Computed values

We ran DFT (PBEsol) on a single Ir adatom at an Al-substituted B-type step of Ir(111), with every second edge atom replaced by Al (remark: the same calculation in r2SCAN+rVV10 missed its lab check on barriers; the adatom is metastable, as it's lower once it enters or rearranges the surface; the added element's arrangement is assumed) and found that its additional step-edge barrier for hopping down, taken as descent saddle energy minus terrace saddle energy is 0.047 eV, its energy barrier for an adatom at the upper step edge to descend by exchange with a step-edge atom is 0.155 eV and its Ehrlich–Schwöbel barrier via atomic exchange (saddle-point energy at the step minus that on the terrace) is -0.649 eV.